Formula, Case, Method, Remark, Result
underdense amorphous InGaZnO4 of density 5.24 g/cm³, "Ga atom (bonded to 4 O; 2.77 Å from the defect) at an O vacancy holding one H (charge +1; as H on metal; the missing O was bonded to 2 Ga and 1 Zn; nearest metals Ga at 1.7 Å, Zn at 1.8 Å, Ga at 2.8 Å, Zn at 3.4 Å and Ga at 3.7 Å)", HSE06 on r2SCAN geometries, such values missed their lab check; a learned potential made the glass; the structure isn't a minimum in HSE06; includes a lasting rearrangement of the glass, gallium-71 quadrupolar coupling C_Q 12.4 MHz
non-crystalline In–Ga–Zn oxide with [In]:[Ga]:[Zn] = 3:1:2, "H atom (neighbours In at 1.82 Å (which has 5 O), In at 1.97 Å (4 O); nearest O at 2.63 and 2.90 Å) at an O vacancy holding two H (charge 0; as two H on metals; the missing O was bonded to 4 In; nearest metals In at 1.9 Å, In at 2.2 Å, In at 2.4 Å, In at 2.4 Å and Ga at 3.4 Å)", LAK on r2SCAN geometries, "such values missed their lab check, which had only other elements; a learned potential made the glass", ²H C_Q 0.069 MHz; quadrupolar asymmetry 0.10
β-Si3N4, "Ta at an interstitial site, charge +3, spin 1, about S6 symmetry, nucleus: N with 3 Si at 1.72 to 1.75 Å, 3.25 Å from the atom with the most spin, mean of 6 alike", HSE06, -, isotropic hyperfine parameter A_iso of ¹⁴N 0.88 MHz; dipolar hyperfine coupling T of ¹⁴N (A∥ = A_iso + 2T) 0.44 MHz; e²Qq/h (¹⁴N) -2.07 MHz; η_EFG 0.15; site spin magnetisation (Voronoi-cell integration) 0.017 electrons; s-orbital spin population in the atom's PAW sphere 0.001 electrons
Cl-doped Σ3 (111)[1-10] symmetric tilt grain boundary in bcc Mo, solute coverage of one atom per 0.69 nm², PBEsol, the same calculation in r2SCAN missed its lab check, "minimum segregation energy over all sites, relative to a substitutional site in bulk Mo (negative if bound) -1.72 eV"